lone Ni adatom on a suspended h-BN sheet, one layer thick, with a tetravacancy of one N and its three neighbours, its 6 edge atoms replaced by O (at the saddle point for penetration through the sheet) was studied in r²SCAN+rVV10, where its distance from the sheet's mid-plane equals 0.00 angstrom, its Ni Bader charge equals 0.24 e, its site-projected moment of Ni (Hirshfeld scheme) equals 1.53 μB, its total magnetic moment equals 2 μB, its shortest nickel–oxygen distance equals 2.08 angstrom and its deformation energy of the sheet equals 0.08 eV.